First-principles data

[PBEsol] trigonal Cd3BeSSe3 in P3m1, #156: directionally averaged hole effective mass (harmonic mean) = 0.245 m_e, elastic stiffness c11 = 56.04 GPa, elastic stiffness c12 = 54.78 GPa, elastic stiffness c13 = 43.41 GPa, elastic stiffness c33 = 120.0 GPa
[SCAN] Cs2AgBiBr6 in Fm-3m, +2.4% biaxial strain in the (001) plane, other dimensions held: directionally averaged hole effective mass (harmonic mean) = 0.372 m_e, total energy per atom referenced to zero strain = 6.529 meV/atom, mean in-plane normal stress in the tension-positive convention = 1.212 GPa